Simulation summary

RbNaAg2Te2 in P-3m1 was studied in B1WC, where its calculated smallest direct gap equals 1.382 eV.